DFT results

When a free-standing 0.47 nm diameter [100] nanowire of PtAl2 (Fm-3m) (6 atoms per repeat, as Al4Pt2) is calculated with r2SCAN, the g(E_F), electronic density of states per atom at the Fermi level is 0.455 states/(eV atom).
When randomly placed I atoms on Ta sites in Ta (Im3̄m, no. 229) (3.0 per 100 lattice sites) is calculated with PBEsol, the g(E_F), electronic density of states per atom at the Fermi level is 1.2 states/(eV atom).
When randomly placed Ru atoms on Ir sites in Ir (Fm3̄m, no. 225) (25.0 per 100 lattice sites) is calculated with r2SCAN on PBEsol geometries, the g(E_F), electronic density of states per atom at the Fermi level is 0.85 states/(eV atom).